We ran DFT (PBEsol) on Ba2HFBr2 (P-4m2) and found that its lowest optical phonon at the zone centre (negative if imaginary) is 73.27 cm⁻¹, its mean electronic relative permittivity is 3.779, its long-wavelength refractive index (mean over directions) is 1.944 and its birefringence (extraordinary less ordinary index) is -0.004.
We ran DFT (PBEsol) on AlB2-type MgB2 (P6/mmm) and found that its lowest optical phonon at the zone centre (negative if imaginary) is 339.2 cm⁻¹.
When Ta6FeBi2 (P-62m) is calculated with r2SCAN meta-GGA, the lowest optical phonon at the zone centre (negative if imaginary) is -26.54 cm⁻¹.
When Mg$_{2}$Sc$_{2}$S$_{3}$Te$_{2}$ (P$\bar{3}$m1) is calculated with rev-vdW-DF2, the lowest optical phonon at the zone centre (negative if imaginary) is -36.31 cm⁻¹.
We ran DFT (PBEsol) on FrCs$_{2}$Ag$_{3}$Sb$_{2}$ (R$\bar{3}$m) and found that its lowest optical phonon at the zone centre (negative if imaginary) is 22.21 cm⁻¹, its mean electronic relative permittivity is 7.913 and its long-wavelength refractive index (mean over directions) is 2.813.
When Cd2V3O8 (C2/m) is calculated with PET-OMat-S (machine-learned potential), the lowest optical phonon at the zone centre (negative if imaginary) is 106.2 cm⁻¹.
When In2AlSb3 (Imm2) is calculated with DFT (PBEsol), the lowest optical phonon at the zone centre (negative if imaginary) is 41.69 cm⁻¹.
When MnCo3Pd2Ni2 (P-4m2) is calculated with DFT (PBEsol), the lowest optical phonon at the zone centre (negative if imaginary) is 120.9 cm⁻¹.
When BaRh$_{2}$S$_{6}$ (P$\bar{3}$1m) is calculated with PET-OMAD-S (machine-learned potential), the lowest optical phonon at the zone centre (negative if imaginary) is -51.24 cm⁻¹.
We ran SevenNet-l3i5 (machine-learned potential) on Zr$_{3}$Ni$_{4}$Ge$_{4}$ (Immm) and found that its lowest optical phonon at the zone centre (negative if imaginary) is 63.76 cm⁻¹.
We ran DFT (PBEsol) on hexagonal NbB$_{2}$ and found that its lowest optical phonon at the zone centre (negative if imaginary) is 437.8 cm⁻¹.
We ran EAM (force field) on Co$_{3}$Ni$_{4}$Pd (P2/m) and found that its lowest optical phonon at the zone centre (negative if imaginary) is 118.3 cm⁻¹.
We ran DFT (PBEsol) on Cu$_{6}$AuSn (P$\bar{6}$m2) and found that its lowest optical phonon at the zone centre (negative if imaginary) is 74.14 cm⁻¹.
When PbGe$_{3}$ (P$\bar{4}$m2) is calculated with r2SCAN meta-GGA, the lowest optical phonon at the zone centre (negative if imaginary) is 44.56 cm⁻¹.
We ran MACE-MPA-0 (machine-learned potential) on CoPt (Pnma) and found that its lowest optical phonon at the zone centre (negative if imaginary) is 82.40 cm⁻¹.
We ran DFT (PBEsol) on Ca$_{2}$NbO$_{4}$ (I4/mmm) and found that its lowest optical phonon at the zone centre (negative if imaginary) is -64.32 cm⁻¹.